| crystal | space group | system | functional | remark | r<sub>min</sub>(Mn–Te), charge state q = +2 [Å] |
|---|---|---|---|---|---|
| BiSbTe<sub>3</sub> | P2/m, monoclinic | Mn<sub>i</sub> defect, an ordered alloy | HSE06 | this charge state isn't settled | 2.89 |